Calculated properties

With mBJ, we obtain for MgCd2Se3 [P21] (+1% uniaxial strain along [010]) a hole mass (harmonic mean over directions) of 0.596 m_e.